Calculated properties

CaCdMnF6 (P42nm) was studied in r²SCAN+U, where its 4d orbital population per Cd atom (occupied states) equals 10, its Cd 4d-band center vs. VBM (occupied states) equals -6.95 eV, its 3d orbital population per Mn atom (occupied states) equals 5.1, its Mn 3d-band center vs. VBM (occupied states) equals -1.65 eV, its 2p orbital population per F atom (occupied states) equals 5.8 and its F 2p-band center vs. VBM (occupied states) equals -4.03 eV.
Within r2SCAN, HfZrTiNi2Pd2As4 (Pm, monoclinic) is found to have a 3d orbital population per Ni atom (occupied states) of 8.9, a centroid of the occupied Ni 3d PDOS (EF = 0) of -2.23 eV, a 4d orbital population per Pd atom (occupied states) of 9.2, a centroid of the occupied Pd 4d PDOS (EF = 0) of -3.73 eV, a 4s orbital population per As atom (occupied states) of 1.6 and a centroid of the occupied As 4s PDOS (EF = 0) of -12.18 eV.
BaIn2Te4 (P4/nbm, tetragonal) was studied in r²SCAN+rVV10, where its 5p orbital population per Ba atom (occupied states) equals 6.0, its Ba 5p-band center vs. VBM (occupied states) equals -12.90 eV, its 5s orbital population per In atom (occupied states) equals 1.1, its In 5s-band center vs. VBM (occupied states) equals -5.50 eV, its 5p orbital population per In atom (occupied states) equals 1.7 and its 5s orbital population per Te atom (occupied states) equals 1.8.
C5H4INO (P21/c) was studied in r²SCAN+rVV10, where its 2p orbital population per C atom (occupied states) equals 2.6, its C 2p-band center vs. VBM (occupied states) equals -4.97 eV, its 1s orbital population per H atom (occupied states) equals 0.7, its H 1s-band center vs. VBM (occupied states) equals -6.94 eV, its 2p orbital population per O atom (occupied states) equals 4.6 and its O 2p-band center vs. VBM (occupied states) equals -3.67 eV.
Sr2Eu2SbAsO (I4mm, tetragonal) was studied in r²SCAN+rVV10, where its 5d orbital population per Eu atom (occupied states) equals 1.4, its centroid of the occupied Eu 5d PDOS (EF = 0) equals -3.88 eV, its 4f orbital population per Eu atom (occupied states) equals 6.9, its centroid of the occupied Eu 4f PDOS (EF = 0) equals -0.42 eV, its 5s orbital population per Sb atom (occupied states) equals 1.6 and its centroid of the occupied Sb 5s PDOS (EF = 0) equals -9.47 eV.
Within r²SCAN+rVV10, C9H20LiN3O2S (P-1, triclinic) is found to have a 2p orbital population per C atom (occupied states) of 3.0, a C 2p-band center vs. VBM (occupied states) of -5.46 eV, a 2p orbital population per O atom (occupied states) of 4.9, an O 2p-band center vs. VBM (occupied states) of -3.92 eV, a 2p orbital population per N atom (occupied states) of 3.4 and a N 2p-band center vs. VBM (occupied states) of -3.83 eV.
TiTa5Mo6 (Immm, orthorhombic) was studied in r2SCAN, where its 3d orbital population per Ti atom (occupied states) equals 2.8, its centroid of the occupied Ti 3d PDOS (EF = 0) equals -1.34 eV, its 5d orbital population per Ta atom (occupied states) equals 3.9, its centroid of the occupied Ta 5d PDOS (EF = 0) equals -2.03 eV, its 4d orbital population per Mo atom (occupied states) equals 5.3 and its centroid of the occupied Mo 4d PDOS (EF = 0) equals -1.91 eV.
Within r2SCAN, ScPd4Al3 (R-3m) is found to have a 3d orbital population per Sc atom (occupied states) of 1.7, a centroid of the occupied Sc 3d PDOS (EF = 0) of -3.04 eV, a 4d orbital population per Pd atom (occupied states) of 9.3, a centroid of the occupied Pd 4d PDOS (EF = 0) of -3.99 eV, a 3p orbital population per Al atom (occupied states) of 2.3 and a centroid of the occupied Al 3p PDOS (EF = 0) of -3.86 eV.
K2Mn(SeO4)2·2H2O (P-1, triclinic) was studied in r²SCAN+U, where its 3p orbital population per K atom (occupied states) equals 6.0, its K 3p-band center vs. VBM (occupied states) equals -11.89 eV, its 3d orbital population per Mn atom (occupied states) equals 5.2, its Mn 3d-band center vs. VBM (occupied states) equals -1.90 eV, its 1s orbital population per H atom (occupied states) equals 0.4 and its H 1s-band center vs. VBM (occupied states) equals -7.96 eV.
Within r2SCAN, SrPtAl (P213, cubic) is found to have a 5d orbital population per Pt atom (occupied states) of 9.3, a centroid of the occupied Pt 5d PDOS (EF = 0) of -3.47 eV, a 3p orbital population per Al atom (occupied states) of 2.4 and a centroid of the occupied Al 3p PDOS (EF = 0) of -2.59 eV.
Within r2SCAN, Fe6GaAl (P4/mmm) is found to have a 3d orbital population per Fe atom (occupied states) of 6.8, a centroid of the occupied Fe 3d PDOS (EF = 0) of -2.62 eV, a 4s orbital population per Ga atom (occupied states) of 1.3, a centroid of the occupied Ga 4s PDOS (EF = 0) of -7.54 eV, a 4p orbital population per Ga atom (occupied states) of 2.7 and a centroid of the occupied Ga 4p PDOS (EF = 0) of -4.01 eV.
Within r2SCAN, Zr2TaMo3 (R-3m, rhombohedral) is found to have a 4d orbital population per Zr atom (occupied states) of 2.9, a centroid of the occupied Zr 4d PDOS (EF = 0) of -1.44 eV, a 5d orbital population per Ta atom (occupied states) of 4.0, a centroid of the occupied Ta 5d PDOS (EF = 0) of -1.84 eV, a 4d orbital population per Mo atom (occupied states) of 5.3 and a centroid of the occupied Mo 4d PDOS (EF = 0) of -2.01 eV.
Within r²SCAN+rVV10, C16H12Cl4CuN2O5 (P-1) is found to have a 2p orbital population per N atom (occupied states) of 3.6, a N 2p-band center vs. VBM (occupied states) of -5.20 eV, a 1s orbital population per H atom (occupied states) of 0.6, a H 1s-band center vs. VBM (occupied states) of -6.25 eV, a 3d orbital population per Cu atom (occupied states) of 9.2 and a Cu 3d-band center vs. VBM (occupied states) of -1.93 eV.
Mg3Ir3Si8 (F-43m, cubic) was studied in r2SCAN, where its 5d orbital population per Ir atom (occupied states) equals 8.2, its centroid of the occupied Ir 5d PDOS (EF = 0) equals -3.57 eV, its 3p orbital population per Si atom (occupied states) equals 2.9 and its centroid of the occupied Si 3p PDOS (EF = 0) equals -4.03 eV.
U2Mo (Fmmm) was studied in r2SCAN, where its 6d orbital population per U atom (occupied states) equals 2.8, its centroid of the occupied U 6d PDOS (EF = 0) equals -2.38 eV, its 5f orbital population per U atom (occupied states) equals 3.0, its centroid of the occupied U 5f PDOS (EF = 0) equals -1.04 eV, its 4d orbital population per Mo atom (occupied states) equals 5.0 and its centroid of the occupied Mo 4d PDOS (EF = 0) equals -1.90 eV.
Within r2SCAN, Ca3Pt7Cu2 (R-3m) is found to have a 5d orbital population per Pt atom (occupied states) of 9.2, a centroid of the occupied Pt 5d PDOS (EF = 0) of -3.33 eV, a 3d orbital population per Cu atom (occupied states) of 9.8 and a centroid of the occupied Cu 3d PDOS (EF = 0) of -2.67 eV.
Within r²SCAN+rVV10, Rb2Pu2ZrSe6 (C2/m) is found to have a 4p orbital population per Rb atom (occupied states) of 6.0, a Rb 4p-band center vs. VBM (occupied states) of -11.61 eV, a 6d orbital population per Pu atom (occupied states) of 2.0, a 5f orbital population per Pu atom (occupied states) of 5.3, a Pu 5f-band center vs. VBM (occupied states) of -0.87 eV and a 4d orbital population per Zr atom (occupied states) of 2.6.
C12H24HgI2O6 (C2/m) was studied in r²SCAN+rVV10, where its 5d orbital population per Hg atom (occupied states) equals 9.9, its Hg 5d-band center vs. VBM (occupied states) equals -5.18 eV, its 1s orbital population per H atom (occupied states) equals 0.7, its H 1s-band center vs. VBM (occupied states) equals -5.06 eV, its 2p orbital population per C atom (occupied states) equals 2.7 and its C 2p-band center vs. VBM (occupied states) equals -5.34 eV.
Within r²SCAN+rVV10, BaCrSe2 (P4/nmm, tetragonal) is found to have a 5p orbital population per Ba atom (occupied states) of 6.0, a centroid of the occupied Ba 5p PDOS (EF = 0) of -14.06 eV, a 3d orbital population per Cr atom (occupied states) of 4.9, a centroid of the occupied Cr 3d PDOS (EF = 0) of -2.44 eV, a 4p orbital population per Se atom (occupied states) of 5.1 and a centroid of the occupied Se 4p PDOS (EF = 0) of -3.54 eV.
Within r²SCAN+rVV10, C16H11NO2 (P-1, triclinic) is found to have a 2p orbital population per C atom (occupied states) of 2.7, a C 2p-band center vs. VBM (occupied states) of -4.95 eV, a 1s orbital population per H atom (occupied states) of 0.7, a H 1s-band center vs. VBM (occupied states) of -6.15 eV, a 2p orbital population per O atom (occupied states) of 4.6 and an O 2p-band center vs. VBM (occupied states) of -3.88 eV.
V2Rh2Pd (P4/mbm, tetragonal) was studied in r2SCAN, where its 3d orbital population per V atom (occupied states) equals 3.8, its centroid of the occupied V 3d PDOS (EF = 0) equals -2.23 eV, its 4d orbital population per Rh atom (occupied states) equals 8.2, its centroid of the occupied Rh 4d PDOS (EF = 0) equals -3.54 eV, its 4d orbital population per Pd atom (occupied states) equals 9.3 and its centroid of the occupied Pd 4d PDOS (EF = 0) equals -2.94 eV.
Within r2SCAN, yavapaiite-type BaGe(PO4)2 (C2/m, monoclinic) is found to have a 5p orbital population per Ba atom (occupied states) of 6.0, a Ba 5p-band center vs. VBM (occupied states) of -10.08 eV, a 4s orbital population per Ge atom (occupied states) of 0.6, a Ge 4s-band center vs. VBM (occupied states) of -9.65 eV, a 4p orbital population per Ge atom (occupied states) of 1.0 and a Ge 4p-band center vs. VBM (occupied states) of -6.60 eV.
YInSn2Br8 (P2/m, monoclinic) was studied in r²SCAN+rVV10, where its 5p orbital population per Sn atom (occupied states) equals 1.4, its 4p orbital population per Br atom (occupied states) equals 5.4 and its Br 4p-band center vs. VBM (occupied states) equals -2.99 eV.
PdRh2Te2 (Ibam, orthorhombic) was studied in r2SCAN, where its 4d orbital population per Pd atom (occupied states) equals 9.2, its centroid of the occupied Pd 4d PDOS (EF = 0) equals -3.35 eV, its 4d orbital population per Rh atom (occupied states) equals 8.4, its centroid of the occupied Rh 4d PDOS (EF = 0) equals -2.32 eV, its 5s orbital population per Te atom (occupied states) equals 1.7 and its centroid of the occupied Te 5s PDOS (EF = 0) equals -12.55 eV.
Within r2SCAN, Ba2NiRuGa6 (R-3m, rhombohedral) is found to have a 5p orbital population per Ba atom (occupied states) of 5.9, a centroid of the occupied Ba 5p PDOS (EF = 0) of -13.80 eV, a 3d orbital population per Ni atom (occupied states) of 8.9, a centroid of the occupied Ni 3d PDOS (EF = 0) of -2.40 eV, a 4d orbital population per Ru atom (occupied states) of 7.5 and a centroid of the occupied Ru 4d PDOS (EF = 0) of -2.53 eV.
La6Ru2PdBr3 (C2/m, monoclinic) was studied in r²SCAN+rVV10, where its 4d orbital population per Pd atom (occupied states) equals 9.2, its centroid of the occupied Pd 4d PDOS (EF = 0) equals -3.77 eV, its 4p orbital population per Br atom (occupied states) equals 5.3 and its centroid of the occupied Br 4p PDOS (EF = 0) equals -5.57 eV.
RbKSiTe3 (P-1, triclinic) was studied in r²SCAN+rVV10, where its 4p orbital population per Rb atom (occupied states) equals 6.0, its Rb 4p-band center vs. VBM (occupied states) equals -10.74 eV, its 3p orbital population per K atom (occupied states) equals 6.0, its K 3p-band center vs. VBM (occupied states) equals -13.58 eV, its 3p orbital population per Si atom (occupied states) equals 2.5 and its 5s orbital population per Te atom (occupied states) equals 1.8.
Within r²SCAN+rVV10, FrAtBr2 (R-3m, rhombohedral) is found to have a 6p orbital population per At atom (occupied states) of 4.8, an At 6p-band center vs. VBM (occupied states) of -1.74 eV, a 4p orbital population per Br atom (occupied states) of 5.5 and a Br 4p-band center vs. VBM (occupied states) of -1.98 eV.
Within r2SCAN, LaRh5SbP2 (P4/mmm) is found to have a 5s orbital population per Sb atom (occupied states) of 1.5, a centroid of the occupied Sb 5s PDOS (EF = 0) of -10.76 eV, a 5p orbital population per Sb atom (occupied states) of 3.2, a centroid of the occupied Sb 5p PDOS (EF = 0) of -4.64 eV, a 3p orbital population per P atom (occupied states) of 3.4 and a centroid of the occupied P 3p PDOS (EF = 0) of -4.97 eV.
Cs2LiMnCl6 (C2/m, monoclinic) was studied in r²SCAN+U+rVV10, where its 5p orbital population per Cs atom (occupied states) equals 6.0, its Cs 5p-band center vs. VBM (occupied states) equals -6.54 eV, its 3d orbital population per Mn atom (occupied states) equals 5.1, its Mn 3d-band center vs. VBM (occupied states) equals -3.91 eV, its 3p orbital population per Cl atom (occupied states) equals 5.6 and its Cl 3p-band center vs. VBM (occupied states) equals -2.04 eV.
1T-hafnium ditelluride was studied in r²SCAN+rVV10, where its 5d orbital population per Hf atom (occupied states) equals 2.8, its 5s orbital population per Te atom (occupied states) equals 1.8, its centroid of the occupied Te 5s PDOS (EF = 0) equals -11.30 eV, its 5p orbital population per Te atom (occupied states) equals 4.4 and its centroid of the occupied Te 5p PDOS (EF = 0) equals -2.88 eV.
Within r²SCAN+rVV10, C3H4N4O2 (P21/c, monoclinic) is found to have a 2p orbital population per N atom (occupied states) of 3.3 and a N 2p-band center vs. VBM (occupied states) of -4.29 eV.